At the r2SCAN+rVV10 level, the SiF4 adsorption complex on OH-covered amorphous SiO2, with 4.1 OH groups/nm² (coverage 0.69 per nm², intact) (remark: one small patch, and a learned potential made the glass; the surface is metastable, as it has a lower form) shows a smallest interatomic distance between non-bonded adsorbate Si and surface O atoms of 3.05 angstrom and a largest adsorption-induced change in Si-F bond length of 0.012 angstrom.
At the r2SCAN+rVV10 level, Si2H6 adsorbed on β-Si3N4(0001) with 6.0 OH and 6.0 NH per nm² (coverage 0.67 per nm², intact) (remark: the surface is metastable, as it has a lower form) shows a smallest interatomic distance between non-bonded adsorbate Si and surface O atoms of 3.28 angstrom, a maximum adsorption-induced Si–Si bond length change of 0.005 angstrom and a largest adsorption-induced change in Si-H bond length of -0.004 angstrom.